Simulation summary

When Gd3Mg3Hg2Zn [P-62m] is calculated with r2SCAN, the Zn 3d orbital occupancy per atom is 10 and the normalized first moment of the occupied Zn 3d projected density of states about EF is -7.34 eV.
When BaIn3Ge [I4mm] is calculated with r2SCAN, the Ba 5p orbital occupancy per atom is 6.0, the normalized first moment of the occupied Ba 5p projected density of states about EF is -14.55 eV, the In 5s orbital occupancy per atom is 1.2, the normalized first moment of the occupied In 5s projected density of states about EF is -5.69 eV, the In 5p orbital occupancy per atom is 2.2 and the normalized first moment of the occupied In 5p projected density of states about EF is -3.33 eV.
When SrCaMg30O32 [P4/mmm] is calculated with r2SCAN, the O 2p orbital occupancy per atom is 5.5 and the oxygen 2p band centre (filled states only, valence band top at zero) is -1.75 eV.
We ran r2SCAN on AgAlMg2 [Amm2, orthorhombic] and found that its Ag 4d orbital occupancy per atom is 9.8, its normalized first moment of the occupied Ag 4d projected density of states about EF is -5.65 eV, its Al 3p orbital occupancy per atom is 3.2 and its normalized first moment of the occupied Al 3p projected density of states about EF is -2.95 eV.